Computed values

[transition-state theory on r²SCAN+rVV10] clean TiN (100) facet, reaction [C5H7O2]* + Hf(NMe2)4 → NMe2* + [C5H7O2]Hf(NMe2)3* (Hf(NMe2)4 = tetrakis(dimethylamido)hafnium) at a full inhibitor layer of acetylacetone (enol) (bound by Hacac → C5H7O2* + ½ H2; 3.4 per nm²), less one molecule per cell,, 1.78 nm² cell, gas at 10 Pa (remark: not checked against measurements; other bonds change too; the product can fall back, so it assumes a further step that takes 1 s; with estimated vibrations): log10 of the net turnover frequency in s⁻¹ at 150 °C, neglecting competing reactions = -14.7, log10 of the net turnover frequency in s⁻¹ at 250 °C, neglecting competing reactions = -15.4, log10 of the net turnover frequency in s⁻¹ at 350 °C, neglecting competing reactions = -16.2
[HSE06 ΔSCF on r²SCAN geometries] bixbyite indium oxide, (Hᵢ–Oᵢ) defect complex, charge -1, atom: O with 4 In at 2.03 to 2.53 Å and 1 O at 2.44 Å, 2.4 Å from the defect (remark: such values missed their lab check): EB(O 1s) − EB(O 1s, perfect crystal) = -1.09 eV
[HSE06 + Boltzmann transport with a constant mean free path] Ta₃B₂ in P4/mbm, r2SCAN structure (remark: not checked against measurements): orbital MR (B ⊥ I, Bλ = 100 T nm, three-axis average) = 1.6 %, orbital MR (B ⊥ I, Bλ = 1000 T nm, three-axis average) = 36 %, orbital magnetoresistance with field parallel to current (average of three axes, B times mean free path = 100 T nm) = 0.49 %, orbital magnetoresistance with field parallel to current (average of three axes, B times mean free path = 1000 T nm) = 6.8 %
[r²SCAN with spin–orbit coupling + Boltzmann transport with a constant mean free path] Pd3Te2 in Cmcm, r2SCAN structure, axes a < c < b (remark: the same calculation in r2SCAN missed its lab check; a component's sign depends on the scattering that is assumed; so anisotropic that a polycrystal's value can lie far from the mean): initial slope dρ_H/dB of the ordinary Hall resistivity for B ∥ a at 295 K (negative if electron-like) = 2.46 ×10⁻¹⁰ m³/C, ordinary RH at 295 K (H ∥ b, low-field limit, negative if electron-like) = 0.252 ×10⁻¹⁰ m³/C, 295 K low-field ordinary Hall coefficient (B along c, electrons negative, holes positive) = 1.95 ×10⁻¹⁰ m³/C, direction-averaged ordinary low-field Hall coefficient RH at 295 K (negative for electrons) = 1.55 ×10⁻¹⁰ m³/C
[r²SCAN-D4//ωB97X-D3(BJ)] gas-phase dissociative ionization e⁻ + Si(NsBu2) → Si + NsBu2⁺ (rearranged) + 2 e⁻ (remark: not checked against measurements): reaction threshold energy from thermochemistry at 0 K = 8.29 eV
[ωB97M-V//ωB97X-D3(BJ)] OH⁻ formation from HfF(OH)₃ by gas-phase DEA with loss of neutral HfF(OH)₂ (remark: not checked against measurements): reaction threshold energy from thermochemistry at 0 K = 4.01 eV
[DFT-r2SCAN] beta-silicon nitride, (Ti_Si–Hᵢ) defect complex, charge -1, Cs symmetry, local vibrational mode: the 2nd highest of 8: harmonic wavenumber ν̃ = 1649 1/cm
[r²SCAN+rVV10//rev-vdW-DF2] the reaction Rh(acac)(CO)2* → Rh(acac)(CO)* + CO* on Rh(111) precovered with 10.2 O per nm², 1.57 nm² cell, acac: acetylacetonate (remark: the same calculation in rev-vdW-DF2 missed its lab check on clean surfaces' barriers; DFT didn't follow the whole path; the slab's lower magnetic state isn't used): energy barrier for the surface reaction from the adsorbed initial state = 0.17 eV
[ωB97M(2)//PBE0-D3(BJ)] gas-phase reaction PdCp2 → PdCp + Cp (remark: not checked against measurements; a ground state's spin is unsure; a structure keeps a stray imaginary mode): ΔH_diss(298 K) of the bond = 264.6 kJ/mol
[transition-state theory on rev-vdW-DF2//r²SCAN+rVV10] bare (0001) face of ruthenium, reaction Ta(NMe2)5 → Ta(NMe2)4* + NMe2* (Ta(NMe2)5 = pentakis(dimethylamido)tantalum), 1.01 nm² cell, gas at 10 Pa (remark: this method missed its lab check on sticking probabilities; crowded by its periodic images): log10 of the net turnover frequency in s⁻¹ at 150 °C, neglecting competing reactions = 4.1, log10 of the net turnover frequency in s⁻¹ at 250 °C, neglecting competing reactions = 4.1, log10 of the net turnover frequency in s⁻¹ at 350 °C, neglecting competing reactions = 2.6, log10 of the net turnover frequency in s⁻¹ at 450 °C, neglecting competing reactions = -0.3
[ωB97M-V/SMD//B3LYP-D4 with no outer waters] aqueous conversion of [Cu(C2H6O7P2)(H2O)3] (square pyramidal, doublet, ligand bound by 2 phosphoryl O, protonated at alcohol O and phosphoryl O ×2) to [Cu(C2H6O7P2)(H2O)4] (square pyramidal, doublet, ligand bound by 1 phosphoryl O, protonated at alcohol O and phosphoryl O ×2), balanced by liquid water; ligand, in any protonation state: 1-hydroxyethane-1,1-diphosphonate (remark: not checked against measurements): standard Gibbs free energy change at 25 °C = 14.7 kJ/mol
[HSE06 at r²SCAN's lattice] 4H-SiC in P63mc, interstitial N next to interstitial O, 4H polytype, charge -1, Cs symmetry, local vibrational mode: the 2nd highest of 5: harmonic wavenumber ν̃ = 1102 1/cm
[RPBE-D3//r²SCAN+rVV10] GeH4 adsorbed on α-cristobalite SiO2(101) with 4.9 Si-CH3 per nm², coverage 0.61 per nm², intact (remark: not checked against measurements): adsorption energy E_ads (negative = exothermic) = -0.19 eV
[r²SCAN+rVV10] one V atom on a substrate-free 1H-MoSe₂ single layer with an isolated Se vacancy in the upper atomic plane of Se, where it lands from below: QB(V) = 0.97 e, Hirshfeld moment on V = 3.21 μ_B, net magnetic moment (spin) = 5 μ_B, distance of closest approach between V and Se atoms = 2.45 Å, distance of closest approach between V and Mo atoms = 2.99 Å
[DFT-r2SCAN] an O vacancy holding one H in amorphous InGaZnO4 of low density (5.53 g/cm³), charge +1, with H bonded to Zn at 1.66 Å, Zn at 1.68 Å, and 2.67 Å from the nearest O (remark: a learned potential made the glass; this method's wavenumbers just missed their lab check): wavenumber of the stiffest harmonic H mode = 1502 1/cm, Bader charge of the hydrogen atom = -0.38 e
[ωB97M-V//r²SCAN+rVV10] a-HfO₂ with a surface OH coverage of 6.7 per nm², reaction [C4H9S]* + HfCp2Cl2 → Cl* + [C4H9S]Hf(C5H5)2Cl (HfCp2Cl2 = dichlorobis(cyclopentadienyl)hafnium) at a full inhibitor layer of butanethiol (bound by BuSH + OH* → C4H9S* + H2O; 3.3 per nm²), 1.19 nm² cell (remark: not checked against measurements; one patch of a glass that a learned potential made): ΔE_rxn (separated reactants → adsorbed products) = -0.55 eV